{"compound": "CoMnNa₂As₂", "space_group": "P4̄m2", "system": "(110)-plane biaxial strain: +1.6%", "method": "DFT-PBEsol", "remark": "doubtful", "lattice parameter a [Å]": 3.907, "c lattice constant [Å]": 7.101, "density ρ [g/cm3]": 4.747, "average nearest-neighbor distance [Å]": 2.570, "shortest Mn–X distance (X in the first shell) [Å]": 2.380, "distance from Mn to its farthest first-shell neighbor [Å]": 2.380}
{"compound": "NiFeB₂", "space_group": "Pmn2₁", "method": "DFT-PBEsol", "lattice parameter a [Å]": 3.071, "unit-cell edge length b [Å]": 5.095, "c lattice constant [Å]": 3.931, "density ρ [g/cm3]": 7.351, "average nearest-neighbor distance [Å]": 1.959}
{"compound": "Zn3SeTe2", "space_group": "Cmc21", "method": "DFT-PBE", "lattice parameter a [Å]": 4.255, "unit-cell edge length b [Å]": 22.05, "c lattice constant [Å]": 6.980, "density ρ [g/cm3]": 5.380, "average nearest-neighbor distance [Å]": 2.576, "shortest Te–X distance (X in the first shell) [Å]": 2.640}
{"compound": "CrPdO₂", "space_group": "C2/m", "system": "+3% uniaxial deformation along [010]", "method": "DFT-PBE", "lattice parameter a [Å]": 4.959, "unit-cell edge length b [Å]": 3.066, "c lattice constant [Å]": 6.278, "density ρ [g/cm3]": 6.844, "average nearest-neighbor distance [Å]": 1.988, "shortest Cr–X distance (X in the first shell) [Å]": 1.976}
{"compound": "MoTiGeSi₃", "space_group": "C2", "system": "(001)-plane biaxial strain: -0.75%", "method": "DFT-PBEsol", "lattice parameter a [Å]": 4.673, "unit-cell edge length b [Å]": 8.227, "c lattice constant [Å]": 4.890, "density ρ [g/cm3]": 6.039, "average nearest-neighbor distance [Å]": 2.525, "shortest Ge–X distance (X in the first shell) [Å]": 2.515}
{"compound": "ordered Si₀.₅Ge₀.₅", "space_group": "P3m1", "system": "(112̄0)-plane biaxial strain: -1.5%", "method": "DFT-PBEsol", "lattice parameter a [Å]": 3.897, "c lattice constant [Å]": 18.92, "density ρ [g/cm3]": 3.987, "average nearest-neighbor distance [Å]": 2.361, "shortest Si–X distance (X in the first shell) [Å]": 2.321, "distance from Si to its farthest first-shell neighbor [Å]": 2.398}
{"compound": "yttrium monoaluminate (YAlO₃)", "space_group": "I4/mcm", "method": "DFT-PBE", "lattice parameter a [Å]": 5.242, "c lattice constant [Å]": 7.466, "density ρ [g/cm3]": 5.305, "average nearest-neighbor distance [Å]": 1.977, "lab value": "YAlO3 (perovskite, Pnma): density 5.35 g/cm³ (from unit-cell volume)"}
{"compound": "Ta₂V₂Ni₂O₉", "space_group": "P3̄c1", "method": "PBE+U", "lattice parameter a [Å]": 5.211, "c lattice constant [Å]": 14.51}
{"compound": "Hf4Sn2SiGeO16", "space_group": "P-4m2", "system": "-1.6% uniaxial strain along [110]", "method": "DFT (r2SCAN)", "lattice parameter a [Å]": 6.673, "c lattice constant [Å]": 6.471, "density ρ [g/cm3]": 7.542, "average nearest-neighbor distance [Å]": 1.856, "shortest Ge–X distance (X in the first shell) [Å]": 1.756, "distance from Ge to its farthest first-shell neighbor [Å]": 1.756}
{"compound": "CrTi₆C₄Al", "space_group": "P6̄m2", "system": "(0001)-plane biaxial strain: +1%", "method": "DFT-PBE", "lattice parameter a [Å]": 3.089, "c lattice constant [Å]": 18.44, "density ρ [g/cm3]": 4.514, "average nearest-neighbor distance [Å]": 2.236, "shortest Cr–X distance (X in the first shell) [Å]": 2.808, "distance from Cr to its farthest first-shell neighbor [Å]": 3.089}
{"compound": "Ag₂CuTeS₃I", "space_group": "Cm", "method": "DFT-PBE", "lattice parameter a [Å]": 8.990, "unit-cell edge length b [Å]": 7.619, "c lattice constant [Å]": 5.945, "density ρ [g/cm3]": 5.155, "average nearest-neighbor distance [Å]": 2.445, "lattice angle β of the conventional cell [°]": 94.62}
{"compound": "CdSn₃O₄", "space_group": "C2/m", "system": "(001)-plane biaxial strain: +3.6%", "method": "rev-vdW-DF2", "lattice parameter a [Å]": 5.071, "unit-cell edge length b [Å]": 4.800, "c lattice constant [Å]": 22.56, "density ρ [g/cm3]": 6.457, "average nearest-neighbor distance [Å]": 2.185, "shortest Sn–X distance (X in the first shell) [Å]": 2.144}